Within r²SCAN+rVV10, YPdTe [F-43m] is found to have a formation energy of -1.01 eV per atom.
Within r²SCAN+rVV10, Tl3PO4 [P63] is found to have a formation energy of -1.70 eV per atom.
Within r²SCAN, ordered W0.5Mo0.5B [I41md] is found to have a formation energy of -0.46 eV per atom.
Au2InGa2Sn [R3m] was studied in r²SCAN+rVV10, where its formation energy equals -0.18 eV per atom.
Within r²SCAN+rVV10, Ag2PdCl4 (silver tetrachloropalladate(II)) [Cmce] is found to have a formation energy of -0.68 eV per atom.
Tl3PaS4 [I-43m] was studied in r²SCAN+rVV10, where its formation energy equals -0.83 eV per atom.
Within r²SCAN, KNdTi2O6 [P2/m] is found to have a formation energy of -3.25 eV per atom.
LaY [P-6m2] was studied in GGA-PBE, where its formation energy equals 0.04 eV per atom.
GaAlSeS2 [P-3m1] was studied in r²SCAN+rVV10, where its formation energy equals -0.95 eV per atom.
YAgTe2 [P3m1] was studied in r²SCAN, where its formation energy equals -1.08 eV per atom.
Mg2CuIn [Fm-3m] was studied in r²SCAN, where its formation energy equals -0.03 eV per atom.
Within r²SCAN+rVV10, LaRhGe [Pmmn] is found to have a formation energy of -0.95 eV per atom.